Simulation summary

## ruthenium aluminide (RuAl) [Pm-3m], off-center H_Ru
LAK + defect scattering theory results
remark: not checked against measurements
Δρ_0/c in the dilute limit: 7.28 μΩ cm per at.%

## HF adsorbate on Mo(111)
rev-vdW-DF2 results
remark: this method missed its lab check
adsorption energy E_ads (negative = bound): -0.53 eV

## a-InGaZnO (In:Ga:Zn = 1:4:1), O atom (bonded to 3 Ga; 2.13 Å from the defect) at an O vacancy (charge 0; the missing O was bonded to 3 Ga; nearest metals Ga at 1.4 Å, Ga at 1.6 Å, Ga at 2.1 Å, Ga at 2.8 Å and Ga at 3.4 Å)
LAK on r²SCAN geometries results
remark: such values missed their lab check; a learned potential made the glass
NQCC C_Q for ¹⁷O: 5.62 MHz

## oxygen vacancy (V_O) close to the interface between amorphous Al2O3 and amorphous InGaZn4O7, 5.1 Å into the amorphous Al2O3 from interface 2, total charge 0, reaction: the O vacancy + H2 → 2 H on its cations
r2SCAN results
remark: one path at one site in one model; not checked against measurements
energy change from the isolated neutral site and gaseous H2 to the final state: -0.88 eV

## Ce-doped monoclinic HfO2 (P21/c, 12.5% of cation sites) with the dopants successively filling adjacent cation planes perpendicular to the a axis of the polar phase, fully relaxed Hf28Ce4O64 supercell
PBEsol results
remark: not checked against measurements
average high-frequency dielectric constant ε_∞: 5.28

## two-atom system of uncharged As and I in free space, unrestricted formalism, lowest electronic state obtained
scalar-relativistic r²SCAN results
expectation value of the S² operator with the atoms 1.3 Å apart: 2.01
expectation value of the S² operator with the atoms 1.4 Å apart: 2.01
expectation value of the S² operator with the atoms 1.5 Å apart: 2.01
expectation value of the S² operator with the atoms 1.6 Å apart: 2.01
expectation value of the S² operator with the atoms 1.8 Å apart: 2.01
expectation value of the S² operator with the atoms 2 Å apart: 2.01

## *Ru(CH2CHCHCH2) → *Ru(CH2CHCHCH) + *H on Ru(0001) predosed with oxygen to 11.8 atoms nm⁻², cell cross-section 1.02 nm^2
harmonic transition-state theory on rev-vdW-DF2 results
remark: this method missed its lab check on clean surfaces' barriers; the barrier may be too high, as the path starts above the reactants' lowest state
log10(k_1/s⁻¹), forward step, T = 200 °C: 0.4
log10(k_1/s⁻¹), forward step, T = 300 °C: 2.5
log10(k_1/s⁻¹), forward step, T = 400 °C: 4.1
log10 of the reverse rate constant in s⁻¹ at 300 °C, per site at unit coverages: 8.8

## HF + SiH(OH)(SiH3)(SnH3) reaction yielding SiF(OH)(SiH3)(SnH3) + H2 in water, 1 M in pure H2O, no dissociation, no explicit solvent waters
ωB97M-V/C-PCM//B3LYP-D4 results
remark: checked against only a few measurements
free energy of reaction ΔG_r (T = 25 °C): -111.5 kJ mol⁻¹

## aqueous conversion of [Ni(C3H2O4)(OH)(H2O)3]⁻ (octahedral, triplet, ligand bound by 2 carboxyl O) to [Ni(C3H2O4)(OH)(H2O)4]⁻ (octahedral, triplet, ligand bound by 1 carboxyl O), balanced by liquid water; ligand, in any protonation state: malonate
ωB97M-V/SMD//B3LYP-D4 with 12 explicit outer waters and a learned potential's vibrations results
remark: not checked against measurements; unsure by about 10 kJ/mol
standard Gibbs energy change at 25 °C: 0.0 kJ mol⁻¹

## a-HfO2 with a surface OH coverage of 6.7 per nm², reaction [C5H7O2]* + HfCp2Cl2 → Cl* + [C5H7O2]Hf(C5H5)2Cl* (HfCp2Cl2 = dichlorobis(cyclopentadienyl)hafnium) at a full inhibitor layer of acetylacetone (enol) (bound by Hacac + OH* → C5H7O2* + H2O; 3.3 per nm²), less one molecule per cell,, 1.19 nm² slab cell, gas phase at 10 Pa
transition-state theory on ωB97M-V//r²SCAN+rVV10 results
remark: not checked against measurements; one patch of a glass that a learned potential made; with estimated vibrations
Arrhenius activation energy of the reaction from the adsorbed state at 250 °C: 1.19 eV
log10 of the surface reaction rate constant relative to the adsorbed state, k in s⁻¹, T = 250 °C: 2.0
log10(k_rev/s⁻¹) at 250 °C: 7.3
log10 of the forward turnover frequency in s⁻¹ at 250 °C, neglecting the reverse reaction: -5.2

## Mo(CO)⁻ + N2⁺ ion-pair channel of gas-phase Mo(CO)(N2) under electron impact
r²SCAN-D4//ωB97X-D3(BJ) results
remark: not checked against measurements; a ground state's spin is unsure
thermodynamic threshold energy at 0 K: 15.82 eV

## gaseous InMe3(NH2Me)
PBE0-D3(BJ) results
central-atom-to-ligand In-C distance: 2.180 angstrom
central-atom-to-ligand In-N distance: 2.411 angstrom
IAO atomic charge at the In centre: 0.92 e
central-atom In charge from Bader charge analysis: 1.28 e